First-principles data

| Formula | Method | Pb 6s electron count per atom (filled states) | Occupied Pb 6s band centre relative to the VBM [eV] | Pb 6p electron count per atom (filled states) | Occupied Pb 6p band centre relative to the VBM [eV] | Mo 4d electron count per atom (filled states) | Occupied Mo 4d band centre relative to the VBM [eV] |
|---|---|---|---|---|---|---|---|
| wulfenite (lead molybdate) | r2SCAN | 1.9 | -5.16 | 0.8 | -3.71 | 3.4 | -4.26 |